First-principles data

Rb2ScNpTe4 (P2/m) by r2SCAN+rVV10 → Rb 4p orbital occupancy per atom 6.0, occupied Rb 4p band center relative to the valence band maximum -12.00 eV, Sc 3d orbital occupancy per atom 1.6, occupied Sc 3d band center relative to the valence band maximum -2.49 eV, Np 6d orbital occupancy per atom 2.0, Np 5f orbital occupancy per atom 4.2